1. orthorhombic Pb3 S2 Se1 (001) (space group No. 71), 6.3 Å film: PBEsol mean nearest-neighbour distance 2.917 Å, extent of the slab's atomic coordinates along the surface normal 4.137 Å, minimum atomic pair distance r_min 2.879 Å
2. monoclinic Se4 Sn1 V1 (space group No. 10): rev-vdW-DF2 calculated E_gap 0.00 eV
3. tetragonal ordered SrHf0.5Ti0.5O3 (100) (space group No. 87), 11.3 Å film: PBE ionization energy 6.10 eV
4. hexagonal Li1 Si1 Y1 (10-10) (space group No. 189), 18.0 Å film: optB88-vdW (remark: doubtful) mean density of states in a window of roughly ±0.2 eV centred on EF 0.086 states/eV per atom
5. orthorhombic Cu2 Ni1 (100) (space group No. 71), 3.7 Å film: EAM (force field) specific surface energy 1.86 J m-2
6. rhombohedral Ba1 Ca1 O8 Pt3 (space group No. 160): LDA average electron effective mass 1.93 m_e
7. orthorhombic Mo1 Si6 W2 (space group No. 69): r2SCAN+SOC mean density of states in a window of roughly ±0.4 eV centred on EF 0.104 states/eV per atom
8. Ga1 In1 Li3, (11-20)-oriented film, about 9 Å thick, with Al for the outermost In: RPBE mean density of states in a window of roughly ±0.2 eV centred on EF 0.286 states/eV per atom